Calculated properties

When SiB2C4SOClF27 in P1 is calculated with r2SCAN+D4, the net moment is 0.00 μB per atom. We ran hybrid DFT (HSE06) on GaN in P42/mnm and found that its net moment is 0.00 μB per atom. We ran DFT (r2SCAN) on TaFe2Ru9Ga2Al4 in C2/m and found that its net moment is 0.00 μB per atom. We ran hybrid DFT (HSE06) on MgSn2O5 in C2/c and found that its net moment is 0.00 μB per atom. We ran r2SCAN+rVV10 on LiZnGe2N4 in I-4 and found that its net moment is 0.12 μB per atom. When CaBiAlTiO6 in Pc is calculated with r2SCANh, the net moment is 0.00 μB per atom. We ran DFT (r2SCAN) on MnGe3O8 in Cmmm and found that its net moment is 0.00 μB per atom. When Cu2In3Sn in P4/nmm is calculated with DFT (r2SCAN), the net moment is 0.00 μB per atom.